AlNSc2 [C2/c, monoclinic] by r2SCAN -> mean Sc Bader volume 11.0 Å^3, mean Al Bader volume 28.1 Å^3, mean N Bader volume 14.5 Å^3
Mo2P [P21/m, monoclinic] by r2SCAN -> mean Mo Bader volume 14.8 Å^3, mean P Bader volume 14.9 Å^3
TiPd12Au3 [P4/mmm] by r2SCAN -> mean Ti Bader volume 9.4 Å^3, mean Pd Bader volume 15.4 Å^3, mean Au Bader volume 17.3 Å^3
K3Cu2O4 [Cmcm] by r2SCAN -> mean K Bader volume 20.0 Å^3, mean Cu Bader volume 13.0 Å^3, mean O Bader volume 15.5 Å^3
AlBr4Li [I-4, tetragonal] by r2SCAN+rVV10 -> mean Li Bader volume 3.9 Å^3, mean Al Bader volume 5.3 Å^3, mean Br Bader volume 42.2 Å^3
CaPd9Zr2 [P4/mmm, tetragonal] by r2SCAN -> mean Ca Bader volume 11.4 Å^3, mean Zr Bader volume 12.4 Å^3, mean Pd Bader volume 17.8 Å^3
Cs3KTl2H6 [P-3m1] by r2SCAN+rVV10 -> mean Cs Bader volume 39.1 Å^3, mean K Bader volume 21.4 Å^3, mean Tl Bader volume 37.7 Å^3, mean H Bader volume 13.4 Å^3
BrHOSr [C2/m, monoclinic] by r2SCAN -> mean Sr Bader volume 18.7 Å^3, mean O Bader volume 18.7 Å^3, mean H Bader volume 3.2 Å^3, mean Br Bader volume 41.7 Å^3